DFT results

Task: estimate the HSE06-D3(BJ) on r2SCAN+rVV10 geometries result for few-layer MoS2 (4 layers) with AbA CaC AcA CaC stacking order (site order: bottom to top, uppercase = anion) (remark: not checked against measurements).
Answer: ΔV (top vacuum − bottom vacuum) 51.0 mV and OOP 2D polarization (positive when pointing up) 0.452 pC/m

Q: What does rev-vdW-DF2 in Quantum ESPRESSO on VASP's geometries give for a 180°-twisted bilayer with a lower WSe2 layer on AbA sites and an upper MoSe2 layer on BaB sites (atomic planes listed from the bottom, A/B/C for anions, layers strained to share one in-plane unit cell) (remark: not checked against measurements)?
A: The ΔV (top vacuum − bottom vacuum) is -39.6 mV.

Q: What does optB86b-vdW give for a parallel bilayer of Bi2Se3 on InSe midway between AbbA BcAbC and AbbA CaBcA stacking (sites lettered from the bottom, anions in capitals, strained to a common lattice) (remark: not checked against measurements)?
A: The ΔV (top vacuum − bottom vacuum) is -12.1 mV.

Task: estimate the rev-vdW-DF2 result for a parallel bilayer of ZrS2 on H-MoTe2 in AbA CaB stacking (atomic planes listed from the bottom, A/B/C for anions, layers strained to share one in-plane unit cell) (remark: not checked against measurements; rough, as the gap is nearly or fully closed).
Answer: ΔV (top vacuum − bottom vacuum) -417.4 mV, interlayer shear mode frequency in the rigid-layer approximation 10.7 cm^-1 and ω_LBM (rigid layers) 32.3 cm^-1